Simulation summary

Within RPBE, C segregated to the coincidence interface between Mo(110) and Si-terminated 3C-SiC(111) (0.84 nm² of interface per solute atom, surface cell ratio 6:5, relative rotation 19.5°, residual SiC strain 2.3% / 0.2%) (remark: the same calculation in r2SCAN missed its lab check; an idealized interface, with no sites tried inside the SiC; includes a transfer of charge that parted faces wouldn't have) is found to have a Δ(2γ_int) per solute atom in the Rice-Wang model, solute on the SiC fracture surface (negative = embrittling) of 0.58 eV. An In atom (bonded to 5 O at 2.08 to 2.29 Å) in amorphous indium gallium zinc oxide with an atomic ratio of In:Ga:Zn = 3:1:2 (melt-quench model no. 1, without defects) was studied in r²SCAN with semicore states (remark: such values missed their lab check, which had only other elements; a learned potential made the glass), where its indium-115 quadrupolar coupling C_Q equals 275 MHz. Within r2SCAN, a Zn atom (bonded to 4 O; 3.46 Å from the defect) at an O vacancy (charge 0; the missing O was bonded to 1 In and 2 Zn; nearest metals Zn at 1.4 Å, In at 1.7 Å, Zn at 1.8 Å, In at 3.2 Å and Zn at 3.5 Å) in InGaZnO4 (amorphous, quench rate = 270 K/ps) (remark: not checked against measurements; a learned potential made the glass; the structure isn't a minimum in HSE06; with the core hole its sign may differ) is found to have an initial-state Zn 1s core-level binding energy shift relative to the Zn average in the defect-free film of -0.10 eV and a Zn 1s binding energy shift in the initial-state approximation, relative to the same atom without the defect of -0.01 eV. (CH3)2NNH2(ads) → CH3N(CH2)NH2(ads) + H(ads) on the Ru(0001) surface was studied in harmonic transition-state theory on optB88-vdW//rev-vdW-DF2 (remark: the same calculation in rev-vdW-DF2 missed its lab check on barriers), where its log10(kf/s⁻¹) at 200 °C equals 7.0, its log10(kf/s⁻¹) at 300 °C equals 7.9, its log10(kf/s⁻¹) at 400 °C equals 8.6, its log10(k_rev/s⁻¹) at 300 °C, per site at unit coverages equals 3.9 and its log10 of the reactive uptake coefficient per gas-surface collision at T = 300 °C equals 0.0. Within ωB97X-D3(BJ), gaseous Si(O)Me (name: methyloxosilicon) is found to have a d(Si–O) of 1.524 Å, a d(Si–C) of 1.894 Å and a bond angle ∠(C–Si–O) of 121 deg. a coherent, periodic (110) multilayer of perovskite-phase SrTiO3 and SrHfO3 (1/1 cation-layer stacking, stress-free) was studied in LDA (remark: not checked against measurements), where its E_form from 0.5 perovskite-type SrTiO3 and 0.5 perovskite-type SrHfO3 equals 100.6 meV per formula unit. Within r2SCAN, the monoclinic β polymorph of Ga2O3 (C2/m) with Ga-site Tl doping (site fraction 8.33%, dopant density 3.2×10²¹/cm³) (uncharged dopants in a regular array, each next to 6 oxygen atoms, r2SCAN lattice as before doping, mirror-only site symmetry, SOC ignored) (remark: not checked against measurements) is found to have a valence band edge shift due to doping (lowest split component) of -0.291 eV, a spectral weight in the lowest-energy level arising from valence band edge splitting of 11 %, a doping-induced shift of the second-lowest sublevel of the split valence band edge of -0.007 eV and a spectral weight of the second-lowest sublevel of the split valence band edge of 77 %. Within HSE06 ΔSCF on r²SCAN+rVV10 geometries, an O atom (in C4H11O3Si; bonded to C and Si) of the adsorbed product of the step O-Si(OEt)3* + H2O → O-Si(OH)(OEt)2* + EtOH (earlier: Si(OEt)4 binds at O-H and loses OEt as EtOH) on amorphous SiO2 with 4.1 OH per nm² (coverage 0.69 per nm²) (remark: its lab check passed, but had no case like this; one small patch, and a learned potential made the glass; the surface is metastable, as it has a lower form; the product may have lower forms) is found to have an O 1s binding energy (referenced to the vacuum level of the adsorbate-free surface, calibrated to one measured line) of 537.80 eV and a XPS chemical shift of O 1s from the substrate component of -0.37 eV. A Si antisite on the N site adjacent to a substitutional Ti impurity at the Si site (Si_{N}–Ti_{Si}) in beta-Si3N4 (charge +3, Cs symmetry, local vibrational mode: the 4th highest of 4, mostly of atoms other than the defect's Si, in a phonon gap) was studied in r2SCAN (remark: may lie within the host's longitudinal optical band), where its squared amplitude of the normalised mass-weighted eigenvector on one N atom at a distance of 1.89 Å from the defect Si equals 0.58, its squared amplitude of the normalised mass-weighted eigenvector on one N atom at a distance of 1.67 Å from the defect Si equals 0.05, its proportion of the vibrational mode's kinetic energy localised on one silicon atom 2.50 Å from the defect's silicon equals 0.04, its mode kinetic energy fraction on N at 1.73 Å from the defect Si atom (higher value of 2 such neighbors) equals 0.03 and its proportion of the vibrational mode's kinetic energy carried by an N neighbour 1.73 Å away from the Si of the defect (lesser share of 2 such neighbours) equals 0.02. Within rev-vdW-DF2, C/Rh(111) adlayer system with atomic C (in-plane cell area 1.01 nm²) is found to have an adlayer formation energy per adsorbate at 1.0/nm², with gaseous CH4 and H2 as reference states of 1.39 eV, an adlayer formation energy per adsorbate at 4.0/nm², with gaseous CH4 and H2 as reference states of 1.51 eV, an adlayer formation energy per adsorbate at 6.0/nm², with gaseous CH4 and H2 as reference states of 1.70 eV, an adlayer formation energy per adsorbate at 7.9/nm², with gaseous CH4 and H2 as reference states of 1.88 eV, an adlayer formation energy per adsorbate at 8.9/nm², with gaseous CH4 and H2 as reference states of 2.04 eV and an adlayer formation energy per adsorbate at 9.9/nm², with gaseous CH4 and H2 as reference states of 2.19 eV. Within detailed balance with unit sticking on rev-vdW-DF2, adsorbed SiH4 on Si-terminated NiSi2(111) (remark: this method missed its lab check on binding energies) is found to have a log10 k_des (s⁻¹) at 200 °C of 12.0, a log10 k_des (s⁻¹) at 300 °C of 12.1 and a log10 k_des (s⁻¹) at 400 °C of 12.2. A C atom (bonded to 3 F and C) of intact adsorbed CF3COOH on bare Si(100), with buckled dimers (p(2×2)) (coverage 0.85 per nm²) was studied in PBEsol ΔSCF on r²SCAN+rVV10 geometries (remark: not checked against measurements; at best metastable, as a reacted form is lower; less sure, as electrons probably drifted into a level that the hole pulls down), where its C 1s XPS chemical shift referenced to the C atom bonded to C and 3 F in the free CF3COOH molecule equals -2.39 eV. Within PBEsol ΔSCF on r²SCAN+rVV10 geometries, a C atom (in C2H6N; bonded to 3 H and N; one of 2 alike) of the adsorbed product of the step Hf(NMe2)4 → Hf(NMe2)3* + NMe2* on uncovered (110) face of molybdenum (θ = 0.89 nm⁻²) (remark: not checked against measurements; the product may have lower forms) is found to have a work-function-corrected C 1s BE shift (adsorbate-free surface Φ added) relative to C bonded to 3 H and N in gas-phase TDMAHf of -0.87 eV. Within optB88-vdW//rev-vdW-DF2, SiF adsorbed on Si-terminated IrSi(011) (axes b < a < c) (remark: the same calculation in rev-vdW-DF2 missed its lab check) is found to have a formation energy w.r.t. HF(g) + SiH4(g) + H2(g) of -2.09 eV. interstitial O in amorphous In-Zn oxide (In:Zn = 1:3) (at a site where it rests at charge 0 as a peroxide ion, with O bonded to Zn at 1.94 Å, Zn at 2.08 Å, Zn at 2.15 Å, and O bonded to Zn at 1.99 Å, Zn at 2.14 Å, Zn at 2.29 Å) was studied in HSE06 (remark: a learned potential made the glass; not checked against measurements, and a related check on crystals missed; a single hole may be bound too weakly; one site in one model; includes a lasting rearrangement of the glass; a lower form of another sort isn't counted), where its effective U of the defect equals -1.53 eV. Within r²SCAN+rVV10, the reaction Hf-O + NH3 → Hf-NH2 + H-O of one molecule with one Hf-O bond in amorphous phase of HfSiO4 (in the product state for one representative 2.16 Å Hf–O bond, attacked Hf initially coordinated by 7 O, leaving O by 3 Hf at 90° and 147° to that bond) (remark: a learned potential made the glass; other bonds change too; the attacked bond doesn't fully break) is found to have a Bader charge on Hf at the site of attack of 2.66 e, a Bader charge of the leaving oxygen of -1.32 e, a Bader charge on the N atom of the molecule of -1.43 e and an AIM charge on the hydrogen atom being transferred of 0.63 e.